DFT results

## the reaction SiCl3N(CH3)2* → SiCl2N(CH3)2* + Cl* on Si-terminated hexagonal MoSi2(10-11)
r²SCAN+rVV10//rev-vdW-DF2 results
remark: not checked against measurements
reaction energy with each species adsorbed separately: -1.31 eV

## bare W(110), reaction Si2Cl6 → Si(SiCl3)Cl2* + Cl* at a full inhibitor layer of aniline (bound by aniline → C6H6N* + ½ H2; 2.0 per nm²), 1.48 nm² cell
rev-vdW-DF2//r²SCAN+rVV10 results
remark: not checked against measurements; other bonds change too
energy of the adsorbed products relative to the separated reactants: -2.23 eV

## dried amorphous SiO2, with strained, exposed Si and 1.4 free OH per nm², reaction BCl3 → BCl2* + Cl*, 1.45 nm² cell
HSE06-D3(BJ)//r²SCAN+rVV10 results
remark: not checked against measurements; one patch of a glass that a learned potential made; the slab has a lower form
energy of the adsorbed products relative to the separated reactants: -2.06 eV

## reaction AlH(Cp)* → AlH* + (Cp)* on Al/Sc-terminated Al3Sc(111)
r²SCAN+rVV10//rev-vdW-DF2 results
remark: this method puts whole depositions too far uphill
reaction energy with each species adsorbed separately: -0.44 eV

## loss of one I atom from adsorbed MoI$_3$ to the Mo(111) surface, leaving MoI$_2$* and I*
RPBE//rev-vdW-DF2 results
remark: this method puts whole depositions too far uphill
reaction energy with each species adsorbed separately: -0.07 eV

## the reaction BHOC(CH3)(CHC(CH3)(O))* → acac* + BH* on Rh(111), acac: acetylacetonate
r²SCAN+rVV10//rev-vdW-DF2 results
remark: not checked against measurements; the slab's lower magnetic state isn't used
reaction energy with each species adsorbed separately: 0.62 eV

## surface reaction CH$_3$C(ads) + O(ads) → CH$_2$C(ads) + OH(ads) on Ru(10$\bar{1}$5)
optB88-vdW//rev-vdW-DF2 results
remark: not checked against measurements
reaction energy with each species adsorbed separately: -0.01 eV

## a-HfO$_2$ with a surface OH coverage of 6.7 per nm², reaction [C4H10O3P]H* + HfCp(NMe2)3 → [C4H10O3P]Hf(C5H5)(NMe2)2* + HNMe2 (HfCp(NMe2)3 = (cyclopentadienyl)tris(dimethylamido)hafnium) at a full inhibitor layer of butylphosphonic acid (bound by BuPO3H2 + OH* → PC4H10O3* + H2O; 3.3 per nm²), 1.19 nm² cell
rev-vdW-DF2//r²SCAN+rVV10 results
remark: not checked against measurements; one patch of a glass that a learned potential made
energy of the adsorbed products relative to the separated reactants: -0.40 eV
reaction energy between isolated reactants and isolated products: -0.48 eV

## β-Si$_3$N$_4$(0001) slab carrying 6.0 OH and 6.0 NH surface groups per nm², reaction O-H* + Hf(NMe2)4 → O-Hf(NMe2)3* + HNMe2 (Hf(NMe2)4 = tetrakis(dimethylamido)hafnium) at a full inhibitor layer of (dimethylamino)trimethylsilane (bound by SiMe3(NMe2) + H* → SiC3H9* + C2H7N; 2.0 per nm²), less one molecule per cell,, 1.50 nm² cell
HSE06-D3(BJ)//r²SCAN+rVV10 results
remark: not checked against measurements; the slab has a lower form
energy of the adsorbed products relative to the separated reactants: -2.42 eV
reaction energy between isolated reactants and isolated products: -2.06 eV

## surface reaction Ni(TMEDA)Cl$_2$(ads) + Al(CH$_3$)$_2$Cl(ads) → Ni(TMEDA)Cl(ads) + Al(CH$_3$)$_2$Cl$_2$(ads) on NiAl(110) with Al/Ni termination, tmeda: tetramethylethylenediamine
rev-vdW-DF2 results
remark: this method puts whole depositions too far uphill
reaction energy with each species adsorbed separately: -0.91 eV

## N$_2$* -> 2 N* on Si-terminated TaSi$_2$(10$\bar{1}$2)
optB88-vdW//rev-vdW-DF2 results
remark: not checked against measurements; the surface itself rearranges
reaction energy with each species adsorbed separately: -2.52 eV

## Cl-terminated Si$_{0.5}$Ge$_{0.5}$(100)-(2×1) (one Cl per dimer atom), reaction B2H6 → B2H5* + H*, 1.22 nm² cell
rev-vdW-DF2//r²SCAN+rVV10 results
remark: not checked against measurements; one random arrangement of the alloy
energy of the adsorbed products relative to the separated reactants: 0.65 eV

## formation of CHC* and H* from C$_2$H$_2$* on the Mo/N-terminated β-Mo$_2$N(001) slab
r²SCAN+rVV10//rev-vdW-DF2 results
remark: not checked against measurements
reaction energy with each species adsorbed separately: -0.10 eV

## Si(100)-(2×1), with one H on each dimer atom, reaction Si-H* + Ru(C6H6)(chd) → Si-Ru(C6H6)(chd·H)* (Ru(C6H6)(chd) = (benzene)(1,3-cyclohexadiene)ruthenium), 1.18 nm² cell
optB88-vdW//r²SCAN+rVV10 results
remark: not checked against measurements
energy of the adsorbed products relative to the separated reactants: -0.75 eV

## dissociation of adsorbed BO into adsorbed B and O on Ir(111)
optB88-vdW//rev-vdW-DF2 results
remark: not checked against measurements
reaction energy with each species adsorbed separately: 1.14 eV

## loss of one H atom from adsorbed BH$_2$ to the Cu(111) surface, leaving BH* and H*
RPBE//rev-vdW-DF2 results
remark: not checked against measurements
reaction energy with each species adsorbed separately: 0.26 eV

## surface reaction AlF(ads) + H(ads) → Al(ads) + HF(ads) on Al-terminated Al$_3$Ti(110)
optB88-vdW//rev-vdW-DF2 results
remark: this method puts whole depositions too far uphill
reaction energy with each species adsorbed separately: 1.79 eV

## amorphous TiO2 with 4.1 OH per nm², reaction O-H* + Ru(EtCp)(NC4H4) → O-Ru(NC4H4)* + EtCpH (Ru(EtCp)(NC4H4) = (ethylcyclopentadienyl)(pyrrolyl)ruthenium), 1.46 nm² cell
r²SCAN+rVV10 results
remark: not checked against measurements; one patch of a glass that a learned potential made; other bonds change too
reaction energy between isolated reactants and isolated products: 3.17 eV
desorption energy of the gaseous by-product: 3.25 eV

## reaction Co(acac)2* + H* → Co(acac)* + Hacac* on Co/Si-terminated CoSi(100), Hacac: acetylacetone (enol), acac: acetylacetonate
rev-vdW-DF2 results
remark: this method puts whole depositions too far uphill
reaction energy with each species adsorbed separately: -0.37 eV

## clean Co(0001), reaction Mo(MeCp)(CO)2(NO) → Mo(MeCp)(CO)2* + NO* (Mo(MeCp)(CO)2(NO) = dicarbonyl(methylcyclopentadienyl)(nitrosyl)molybdenum), 0.84 nm² cell
rev-vdW-DF2//r²SCAN+rVV10 results
remark: not checked against measurements; other bonds change too
energy of the adsorbed products relative to the separated reactants: -3.26 eV

## CH$_3$NH(a) → CH$_3$N(a) + H(a) on IrAl(110)-Al/Ir
rev-vdW-DF2 results
remark: not checked against measurements
reaction energy with each species adsorbed separately: -0.32 eV

## otherwise H-terminated 4H-SiC(0001) with bilayer steps, reaction SiHCl(g) → SiHCl* (addition to dangling bonds; the Si atom bridges the two sites) at an atom of a step's edge and a top atom bonded to it (bare C and bare Si), 2.62 nm² cell
RPBE//r²SCAN+rVV10 results
remark: not checked against measurements
energy of reaction, from isolated reactants to product: -2.20 eV

## conversion of adsorbed Ti(N(CH$_3$)$_2$)2Cl$_2$ and Al(CH$_3$)$_2$ species into adsorbed Ti(N(CH$_3$)$_2$)2Cl and Al(CH$_3$)$_2$Cl species on γ-TiAl(110) with Al termination
rev-vdW-DF2 results
remark: this method puts whole depositions too far uphill
reaction energy with each species adsorbed separately: -0.12 eV

## a-Ta$_2$O$_5$ with a surface OH coverage of 4.7 per nm², reaction O-H* + HfCp2Cl2 → O-Hf(C5H5)2Cl* + HCl (HfCp2Cl2 = dichlorobis(cyclopentadienyl)hafnium), 1.27 nm² cell
HSE06-D3(BJ)//r²SCAN+rVV10 results
remark: not checked against measurements; one patch of a glass that a learned potential made; the slab has a lower form
energy of the adsorbed products relative to the separated reactants: -1.14 eV
reaction energy between isolated reactants and isolated products: -0.69 eV
overall reaction energy, separated reactants to separated products (annealed surface): -0.82 eV
desorption energy of the gaseous by-product: 0.45 eV

## SiH$_3$N(CH$_3$)$_2$(ads) → N(CH$_3$)$_2$(ads) + SiH$_3$(ads) on Si-terminated t-WSi$_2$(112)
RPBE//rev-vdW-DF2 results
remark: not checked against measurements
reaction energy with each species adsorbed separately: -0.98 eV

## otherwise H-terminated Ge(110), reaction SiH3* + H* → SiH2* + H2(g) (elimination from an adsorbed fragment; the group's H leaves with the other site's H) at two bonded surface atoms (Ge-SiH3 and Ge-H), 1.36 nm² cell
rev-vdW-DF2//r²SCAN+rVV10 results
remark: not checked against measurements
overall reaction energy to separated products, best site found: 1.45 eV

## elementary step RhCl₃* + H* → RhCl₂* + HCl* on Al/Rh-terminated RhAl(110)
optB88-vdW//rev-vdW-DF2 results
remark: this method puts whole depositions too far uphill
reaction energy with each species adsorbed separately: 0.53 eV

## surface step SiI$_3$OC(CH$_3$)(CHC(CH$_3$)(O))* → SiI$_2$OC(CH$_3$)(CHC(CH$_3$)(O))* + I* on the Si-terminated CoSi$_2$(111) surface
RPBE//rev-vdW-DF2 results
remark: not checked against measurements; a lower, chelated state may have been missed
reaction energy with each species adsorbed separately: -1.31 eV

## a-CaMgSi$_2$O$_6$, reaction Mg-O + H2O → Mg-OH + H-O of one molecule with one Mg-O bond, at one 2.02 Å bond picked for a low transition state and for a low product, with the attacked Mg bonded to 5 O, and the leaving O to 1 Si, 1 Mg and 1 Ca at angles of 88° and 118° to the bond
r²SCAN on r²SCAN+rVV10 geometries results
remark: the same calculation in r2SCAN+rVV10 missed its lab check on reaction energies; a learned potential made the glass; other bonds change too; the search is unsure in glasses with a metal; the attacked bond doesn't fully break; includes a lasting rearrangement of the glass
ΔE$_{rxn}$ (vs. free molecule + empty glass, negative = favourable): -0.96 eV

## bare α-Al2O3(0001), etch step *OH + *OH → *O + H2O(g) (H2O forming from OH and a neighbouring OH; once the site has reacted with 2 HF), 1.37 nm² cell
HSE06-D3(BJ)//r²SCAN+rVV10 results
remark: not checked against measurements; other bonds change too; the initial surface may have a lower form
reaction energy (to separated products), optimal site found: 2.20 eV